r²SCAN run on Ag diffusion in the Σ9 symmetric tilt grain boundary of fcc Rh with (221) boundary plane and [1-10] tilt axis (remark: this method missed its lab check) finished: diffusion barrier of the Ag_RhV_Rh pair along [1-10] = 1.61 eV, diffusion barrier of the Ag_RhV_Rh pair along [11-4] = 1.91 eV, Ag interstitial(cy) migration barrier along [1-10] = 1.28 eV, Ag interstitial(cy) migration barrier along [11-4] = 1.61 eV